Calculated properties

We ran harmonic transition-state theory on r2SCAN+rVV10//rev-vdW-DF2 on the surface dissociation step HCN* + * → CH* + N* on Si/Ti-terminated Ti<sub>5</sub>Si<sub>3</sub>(0001) (remark: the same calculation in rev-vdW-DF2 missed its lab check on barriers; run without spin, with rev-vdW-DF2's change with spin added; the program warned about an electronic state; an adsorbed atom has sunk below the surface) and found that its log10 of the reverse rate coefficient in s⁻¹ per surface site at 300 °C, for unit coverages of the reacting species is -22.1.
When the dissociation of adsorbed Si<sub>2</sub>H<sub>6</sub> into adsorbed SiH<sub>3</sub>SiH<sub>2</sub> and H on the I-covered, Si-terminated NbSi<sub>2</sub>(10-12) surface (5.2 I nm⁻²) (cell cross-section 1.53 nm^2) is calculated with harmonic transition-state theory on rev-vdW-DF2 (remark: this method missed its lab check on clean surfaces' barriers; the layer rearranges into a higher form than its reference, and a lower one may exist; no saddle, as the path falls straight to the products), the log10 of the reverse rate coefficient in s⁻¹ per surface site at 300 °C, for unit coverages of the reacting species is 7.4.
We ran harmonic transition-state theory on optB88-vdW//rev-vdW-DF2 on the dissociation of adsorbed NiCl<sub>2</sub> into adsorbed NiCl and Cl on Ni/Si-terminated NiSi(111) with 5.2 preadsorbed I atoms per nm² (cell cross-section 1.16 nm^2) (remark: the same calculation in rev-vdW-DF2 missed its lab check on clean surfaces' barriers; the layer rearranges into a higher form than its reference, and a lower one may exist; the barrier may be too high, as the path starts above the reactants' lowest state; the saddle has no imaginary mode on a rigid slab; the saddle is mainly another motion than the bond's breaking) and found that its log10 of the reverse rate coefficient in s⁻¹ per surface site at 300 °C, for unit coverages of the reacting species is 3.6.
When the reaction SiI2OH* → SiI2* + OH* on Si-terminated hexagonal MoSi2(10-11) is calculated with harmonic transition-state theory on RPBE//rev-vdW-DF2 (remark: the surface itself rearranges), the log10 of the reverse rate coefficient in s⁻¹ per surface site at 300 °C, for unit coverages of the reacting species is 10.1.
When the reaction Rh(CH3C(O)CHC(CH2)O)(acac)2* → Rh(acac)2* + CH3C(O)CHC(CH2)O* on Rh(111) precovered with 23.5 B per nm² (1.57 nm² cell, acac: acetylacetonate) is calculated with harmonic transition-state theory on rev-vdW-DF2 (remark: this method missed its lab check on clean surfaces' barriers; the surface itself rearranges; the layer rearranges into a higher form than its reference, and a lower one may exist; the layer has a lower arrangement that the search missed; counts from the reactant's rearranged layer; the search may have missed a lower arrangement of the layer), the log10 of the reverse rate coefficient in s⁻¹ per surface site at 300 °C, for unit coverages of the reacting species is -14.0.
When iodine loss from adsorbed SiI<sub>3</sub>OCH(CH<sub>3</sub>)<sub>2</sub> (SiI<sub>3</sub>OCH(CH<sub>3</sub>)<sub>2</sub>* → SiI<sub>2</sub>OCH(CH<sub>3</sub>)<sub>2</sub>* + I*) on the Si/Ti-terminated C54-TiSi<sub>2</sub>(131) slab with bulk axes a < b < c is calculated with harmonic transition-state theory on optB88-vdW//rev-vdW-DF2 (remark: the same calculation in rev-vdW-DF2 missed its lab check on barriers; it probably has a faster way to split), the log10 of the reverse rate coefficient in s⁻¹ per surface site at 300 °C, for unit coverages of the reacting species is 1.1 and the log10 γ at 300 °C, γ = reaction probability per gas-surface collision is 0.0.
We ran harmonic transition-state theory on optB88-vdW//rev-vdW-DF2 on the reaction HI* → H* + I* on Ru/Si-terminated CsCl-type RuSi(110) precovered with 5.1 I per nm² (cell cross-section 0.97 nm^2) (remark: the same calculation in rev-vdW-DF2 missed its lab check on clean surfaces' barriers; the layer rearranges into a higher form than its reference, and a lower one may exist) and found that its log10 of the reverse rate coefficient in s⁻¹ per surface site at 300 °C, for unit coverages of the reacting species is 8.3.
When HCOOH* → HCOO* + H* on Ir(111) at a MeCp precoverage of 1.9 nm⁻² (cell cross-section 1.61 nm^2) is calculated with harmonic transition-state theory on RPBE//rev-vdW-DF2, the log10 of the reverse rate coefficient in s⁻¹ per surface site at 300 °C, for unit coverages of the reacting species is 9.0.
When the reaction Al(CH3CH(CH2)CH3)2(Cp)* → Al(CH3CH(CH2)CH3)2* + (Cp)* on Al/Cu-terminated η2-CuAl(001) (axes b < c < a) is calculated with harmonic transition-state theory on rev-vdW-DF2 (remark: this method missed its lab check on barriers), the log10 of the reverse rate coefficient in s⁻¹ per surface site at 300 °C, for unit coverages of the reacting species is 7.1 and the log10 γ at 300 °C, γ = reaction probability per gas-surface collision is 0.0.
When the reaction Ru(C6H6)* → Ru(cyclo[CCHCHCHCHCH])* + H* on Al/Ru-terminated RuAl(110) is calculated with harmonic transition-state theory on rev-vdW-DF2 (remark: this method missed its lab check on barriers; an adsorbate's ring lies on the surface, and has nearly left its metal), the log10 of the reverse rate coefficient in s⁻¹ per surface site at 300 °C, for unit coverages of the reacting species is 3.4.
When the reaction Ru(C2H5)(Cp)* → Ru(C2H5)* + (Cp)* on Ru(10-11) is calculated with harmonic transition-state theory on RPBE//rev-vdW-DF2 (remark: the barrier may be too low, as DFT didn't follow the whole path), the log10 of the reverse rate coefficient in s⁻¹ per surface site at 300 °C, for unit coverages of the reacting species is 4.1.
We ran harmonic transition-state theory on r2SCAN+rVV10//rev-vdW-DF2 on the reaction AlH(CH3)2* → AlH(CH3)* + CH3* on Al/Ni-terminated NiAl(110) precovered with 2.4 (Cp) per nm² (1.64 nm² cell) (remark: the same calculation in rev-vdW-DF2 missed its lab check on clean surfaces' barriers; the search may have missed a lower arrangement of the layer) and found that its log10 of the reverse rate coefficient in s⁻¹ per surface site at 300 °C, for unit coverages of the reacting species is 9.2.
We ran harmonic transition-state theory on r2SCAN+rVV10//rev-vdW-DF2 on the reaction AlCl2* → AlCl* + Cl* on Al/Co-terminated CoAl(110) precovered with 5.5 P per nm² (0.91 nm² cell) (remark: the same calculation in rev-vdW-DF2 missed its lab check on clean surfaces' barriers; the energy of spin polarization is rev-vdW-DF2's; the saddle has no imaginary mode on a rigid slab; the surface itself rearranges; the slab's lower magnetic state isn't used) and found that its log10 of the reverse rate coefficient in s⁻¹ per surface site at 300 °C, for unit coverages of the reacting species is 10.1.
We ran harmonic transition-state theory on rev-vdW-DF2 on the reaction I2* → 2 I* on N-terminated ε-TaN(10-11) (remark: this method missed its lab check on barriers; no saddle, as the path falls straight to the products; a reactant or product has no intact minimum) and found that its log10 of the reverse rate coefficient in s⁻¹ per surface site at 300 °C, for unit coverages of the reacting species is -25.4.
We ran harmonic transition-state theory on rev-vdW-DF2 on the elementary step N<sub>2</sub>H<sub>4</sub>* → 2 NH<sub>2</sub>* over Mo(110) in the presence of 2.3 coadsorbed acac ligands per nm² (1.75 nm² cell, acac: acetylacetonate) (remark: this method missed its lab check on clean surfaces' barriers; the layer rearranges into a lower form than its reference; the layer has a lower arrangement that the search missed) and found that its log10 of the reverse rate coefficient in s⁻¹ per surface site at 300 °C, for unit coverages of the reacting species is -11.1.
We ran harmonic transition-state theory on optB88-vdW//rev-vdW-DF2 on the reaction NiCl2* → NiCl* + Cl* on Ni-terminated δ-Ni2Si(100) (axes b < a < c) precovered with 13.4 Si per nm² (1.05 nm² cell) (remark: the same calculation in rev-vdW-DF2 missed its lab check on clean surfaces' barriers; the surface itself rearranges; the saddle is mainly another motion than the bond's breaking) and found that its log10 of the reverse rate coefficient in s⁻¹ per surface site at 300 °C, for unit coverages of the reacting species is 5.7.
We ran harmonic transition-state theory on rev-vdW-DF2 on the surface dissociation step SiH<sub>4</sub>* + * → SiH<sub>3</sub>* + H* on Co/Si-terminated CoSi<sub>2</sub>(110) (remark: this method missed its lab check on barriers; it probably has a faster way to split; no saddle, as the path falls straight to the products; a reactant or product has no intact minimum) and found that its log10 of the reverse rate coefficient in s⁻¹ per surface site at 300 °C, for unit coverages of the reacting species is 5.6.
When the SiH<sub>3</sub>Cl* → SiH<sub>3</sub>* + Cl* step on Si-terminated NiSi<sub>2</sub>(111) at a PF<sub>3</sub> precoverage of 1.7 nm⁻² (cell cross-section 1.15 nm^2) is calculated with harmonic transition-state theory on r2SCAN+rVV10//rev-vdW-DF2 (remark: the same calculation in rev-vdW-DF2 missed its lab check on clean surfaces' barriers; an adsorbed state may be short-lived; only an estimate, as no saddle converged), the log10 of the reverse rate coefficient in s⁻¹ per surface site at 300 °C, for unit coverages of the reacting species is -2.4.
We ran harmonic transition-state theory on r2SCAN+rVV10//rev-vdW-DF2 on the reaction Pt(CH3)(Cp)* → Pt(Cp)* + CH3* on Pt(111) (remark: the same calculation in rev-vdW-DF2 missed its lab check on barriers) and found that its log10 of the reverse rate coefficient in s⁻¹ per surface site at 300 °C, for unit coverages of the reacting species is 7.5.